First-principles data

mullite-type Bi2Al4O9, Fe dopant on a Bi site; r²SCAN, against HSE06's band edges; donor depth below Ec 3.28 eV; acceptor level above the VBM 2.74 eV; deepest defect level measured from the nearest band edge 1.35 eV
tetragonal AgZn2InS4 in I-42m, #121, (001) face; r²SCAN+rVV10; surface formation energy 0.8 J m⁻²
monoclinic Rb3FeO3 in C2/m, #12; r²SCAN+U; net magnetic moment μ 0.0 μB per atom
tetragonal MgNi4Zn8 in I4/mmm, #139, (100) face; RPBE; H adsorption energy (RPBE) -0.34 eV; RPBE Ead(CO) -1.19 eV; relative adsorption energy Ead(H) − Ead(CO) at the RPBE level 0.85 eV
K3AgSn3Se8 in P4/nbm; r²SCAN+rVV10; net magnetic moment μ 0.0 μB per atom
tetragonal LiGd4Pd2Sb in I4/mcm, #140; DFT-r2SCAN; atomic volume 25 A^3/atom
η′-Cu6Sn5, (102) face; DFT-r2SCAN; surface formation energy 0.8 J m⁻²
calcio-olivine (dicalcium silicate), interstitial F; DFT-r2SCAN; relaxation volume of one F interstitial 8.1 Å3; change in total magnetization of the cell upon insertion of one F atom 0.92 μ_B
Ni2Cu in I4/mmm; DFT-r2SCAN; maximum atomic magnetic moment μ_max 0.72 μ_B; saturation magnetization 0.00 T; magnitude of the spin polarisation P at the Fermi energy 0.00 %; energy advantage of parallel spin alignment over the best alternative arrangement -6 meV per magnetic atom
TlFeO3 in Pnma; DFT-HSE06; net magnetic moment μ 0.0 μB per atom
monoclinic HfZr4O in C2/c, #15; r²SCAN+rVV10; crystal density 7.92 g/cm^3; signed distance to the hull of all other phases (positive above) 26 meV/atom; cohesive energy (E_coh) 6.60 eV/atom; density of states at the Fermi level 0.49 per eV per atom
tetragonal SnGeSi2 in I-42d, #122; DFT-r2SCAN; atomic volume 24 A^3/atom